compound  case  method  remark  site-to-site variation (1σ) in the In 3d core-level shift across the 5 sites where the atom in question is In [eV]
a-InGaZnO₄ model prepared by cooling at 3 K/ps  nearest metal to an H on metal at an O vacancy holding one H (charge -1; with two electrons trapped on metals)  r2SCAN ΔSCF  not checked against measurements; a learned potential made the glass; most sites may ionize in a larger cell; most sites are probably less stable than at charge +1  0.30